Simulation summary

RuCoAl2 (space group I4/mmm) by DFT (PBEsol) → average volume per atom 12.4 Å³ per atom
monoclinic PtCoFe (space group C2/m), biaxially strained by +2% in the (100) plane by rSCAN → electronic density of states near the Fermi level (within about 0.2 eV) 0.763 states/eV per atom, spin polarization near the Fermi level -64.50 %, maximum site-projected spin moment 3.062 μ_B